First-principles data

BiCuOTe [P4/nmm]; PBE+U+D3; mean density of states in a window of roughly ±0.4 eV centred on E$_F$: 0.087 states/eV per atom